First-principles data

| crystal | symmetry | method | binding energy Eb of the lowest-energy direct exciton [eV] | E_opt (first bright exciton) [eV] | real part of the complex refractive index at 589 nm with excitonic effects |
|---|---|---|---|---|---|
| YClBr2 | C2/m | HSE06+BSE | 1.029 | 4.330 | 2.003 |